First-principles data

[r2SCAN meta-GGA] InGaZnO4 (amorphous), In atom (bonded to 6 O; 3.71 Å from the defect) at an O vacancy holding one H (charge +1; as H on metal; the missing O was bonded to 3 In and 1 Ga; nearest metals Ga at 1.9 Å, In at 2.2 Å, In at 2.4 Å, In at 2.6 Å and Ga at 3.6 Å) (remark: such values missed their lab check, which had only other elements; a learned potential made the glass): nuclear quadrupole interaction constant C_Q(¹¹⁵In) = 165 MHz, asymmetry parameter η of the electric field gradient tensor = 0.34